Simulation summary

CdZnS2 (space group R3m), (11-20) surface, 9.9 Å film by PET-MAD-S 1.6+D3(BJ) (machine-learned potential) -> E_surf 0.57 J/m^2
PbGeCSi (space group P3m1), (11-20) surface, 5.7 Å film by MACE-MPA-0 (machine-learned potential) -> E_surf 0.71 J/m^2
Hf2SiGeO8 (space group Fmm2, no. 42) by MACE-MPA-0 (machine-learned potential) -> atomic volume 25.2 A^3/atom
zinc-blende gallium(III) nitride(110) slab, 11.3 Å thick layer by BLYP -> VBM depth below vacuum 5.59 eV [observed: GaN (P63mc): ionisation energy = 7.5 eV (p-type; sum of electron affinity and band gap)]
Al2GaB3N3As3 (space group P-62m, no. 189) by PBEsol+D3(BJ) -> directionally averaged hole effective mass (harmonic mean) 0.198 mₑ
BiSbSeTe2 (space group C2/m, no. 12) by r2SCAN (remark: doubtful: it includes the strain energy of another functional's geometry) -> E_f -0.25 eV atom⁻¹
Au2CuSn (space group P4mm), (110) surface, 10.1 Å film by PBE -> calculated bandgap 0.00 eV
SnSi4C5 (space group Cm) by PBEsol -> calculated largest energy gap near the Fermi level 0.943 eV, calculated occupied-unoccupied gap 0.943 eV
cubic indium zinc sulfide (space group Fd-3m, no. 227), neutral vacancy on the sulfur sublattice, 28-atom simulation cell, with respect to the elemental phases by MACE-MPA-0 (machine-learned potential) -> formation enthalpy 2.31 eV
LaOH (space group P4/nmm, no. 129), arsenic substitutional on oxygen, on 1 of 8 sublattice sites by r2SCAN -> calculated occupied-unoccupied gap 0.226 eV
ordered Hf0.5Ti0.5O2(100) slab (space group C2/m, no. 12), 15.0 Å thick layer by PBE -> CBM depth below vacuum 4.01 eV
MnZnTe2 (space group P-3m1, no. 164) by PBE -> lowest zone-center optical phonon frequency (negative if imaginary) 64.15 1/cm
calcium diantimonide, (010)-oriented film, thickness of about 9 Å, with substitution of the outermost Ca by La by PBE -> mean nearest-neighbor separation 3.023 Å, geometric thickness (center to center of the outermost atoms) 6.657 Å, nearest-neighbor distance between a substituted site and the rest of the film 3.216 Å
In2VPO8 (space group Amm2, no. 38) by PBEsol -> atomic volume 12.9 A^3/atom
AuBe(001) slab (space group P213, no. 198), 7.0 Å thick layer by RPBE (remark: doubtful: it includes the strain energy of another functional's geometry) -> E_surf 1.16 J/m^2
HfTa3C4 (space group Pm-3m, no. 221), boron substitutional on carbon (next to 2 Hf and 4 Ta), on 1 of 16 sublattice sites by PBE (remark: doubtful) -> substitutional energy 0.27 eV
Sc3AlN4 (space group C2/m), (010) surface, 4.6 Å film by PBEsol -> VBM depth below vacuum 3.63 eV
silicon(110) slab (space group Ia-3, no. 206), 4.7 Å layer with hydrogen surface passivation by PBEsol -> CBM depth below vacuum 3.04 eV
LiInO2 (space group I41/amd) by PBE (remark: doubtful: it includes the strain energy of another functional's geometry) -> E_f -1.68 eV atom⁻¹
ordered Mg0.25Zn0.75Cl2 (space group P1, no. 1) by LAK -> m_e* 0.45 mₑ
K2SbNbO6 (space group Amm2, no. 38), nitrogen substitutional on oxygen (next to 2 Nb), x_N = 16.7% by PBEsol -> net μ_spin per cell 1 Bohr magnetons
Al4Sb3P (space group P-43m) by PBEsol -> crystallographic density D_x 3.919 g/cm^3, mean nearest-neighbor separation 2.515 Å, unit cell dimension a 5.978 Å, average distance from Sb to its 4 nearest neighbors 2.642 Å, average distance from P to its 4 nearest neighbors 2.439 Å
Nb6As5P (space group C2, no. 5), germanium substitutional on arsenic (site 1 of 3), on 1 of 15 sublattice sites by MACE-MPA-0 (machine-learned potential) -> substitutional energy 0.64 eV
WSSe, neutral sulfur-on-selenium antisite in a sheet, 36-atom supercell by HSEsol -> calculated largest energy gap near the Fermi level 2.409 eV, calculated occupied-unoccupied gap 2.409 eV